First-principles data

compound  space group  method  elastic stiffness coefficient c44 [GPa]  highest Γ-point phonon frequency of the simulation cell [cm⁻¹]  νH  longitudinal sound velocity vl (polycrystalline) [km/s]  transverse sound velocity vt of the polycrystalline aggregate [km/s]  Debye temperature from elastic constants [K]
LaSc2GaO6  R3  MACE-MPA-0 (machine-learned potential)  58.91  633.4  0.312  6.547  3.419  493.0